[r²SCAN+rVV10] amorphous AlF3 (a-AlF3), top Al atom (originally bonded to 5 F) carrying 3 hfac (the surface has 3 F fewer), 1.39 nm² cell (remark: a state may be metastable; crowded by its periodic images; one site of one small amorphous model): Bader charge q of the aluminum atom = 2.63 e, Σq_Bader over the ligands = -2.59 e, distance the Al atom is displaced outwards = 1.62 Å, minimum bond length of the Al atom to the surface = 1.73 Å, no. of Al-surface bonds left = 1
[r²SCAN+rVV10] clean (0001) facet of α-Al2O3, top Al atom (originally bonded to 3 O) carrying 3 Cl (the surface has 3 H on its O atoms), 1.37 nm² cell: Bader charge q of the aluminum atom = 2.55 e, Σq_Bader over the ligands = -2.52 e, distance the Al atom is displaced outwards = 1.10 Å, minimum bond length of the Al atom to the surface = 1.87 Å, no. of Al-surface bonds left = 3